First-principles data

formula	symmetry	system	theory	remark	result
monoclinic HfO₂	-	Hᵢ–Ba_Hf center, charge -3, on the O site with 3 Hf at 2.04 to 2.14 Å	r²SCAN	such values missed their lab check	initial-state O 1s binding-energy shift from the perfect crystal (one atom 1.3 Å from the defect's centre) -1.66 eV; initial-state O 1s binding-energy shift from the perfect crystal (one atom 2.7 Å from the defect's centre) -1.10 eV; initial-state O 1s binding-energy shift from the perfect crystal (one atom 2.8 Å from the defect's centre) -0.44 eV; initial-state O 1s binding-energy shift from the perfect crystal (one atom 2.9 Å from the defect's centre, the lower in value of 2 sorts there) -0.68 eV; initial-state O 1s binding-energy shift from the perfect crystal (one atom 2.9 Å from the defect's centre, the higher in value of 2 sorts there) -0.54 eV; initial-state O 1s binding-energy shift from the perfect crystal (one atom 3.0 Å from the defect's centre) -1.22 eV
Ru diffusion along the symmetrical [11̄0] tilt boundary (Σ = 3, (112) boundary plane) in face-centred cubic Cu	-	-	r²SCAN	this method missed its lab check	segregation energy from its most stable site in bulk Cu (negative if bound) -0.08 eV
ZnTe	F4̄3m	Co_Zn center, in its lowest form at each charge	HSE	not checked against measurements	lowest principal value of the elastic dipole (positive if it expands the crystal) (charge -1, Fermi level at the valence band top) -2.4 eV; middle principal value of the elastic dipole (positive if it expands the crystal) (charge -1, Fermi level at the valence band top) -2.4 eV; highest principal value of the elastic dipole (positive if it expands the crystal) (charge -1, Fermi level at the valence band top) -0.9 eV
Zn_5 on Ru(0001)-(2×2)-O (0.25 ML, hcp sites)	-	lowest form found, unreacted with the surface	RPBE	the same calculation in r2SCAN+rVV10 missed its lab check; a larger cell may hold a lower, longer shape; rests on an intact structure that is metastable against reacting with the surface; a cluster changed between flat and heaped in this method	binding energy per atom against isolated adatoms (positive if bound) 0.12 eV; energy to detach one atom as an isolated adatom 0.17 eV; energy per atom relative to the bulk metal -0.04 eV; binding energy per atom against free atoms (positive if bound) 0.78 eV; energy to split into adsorbed clusters of 3 and 2 atoms 0.23 eV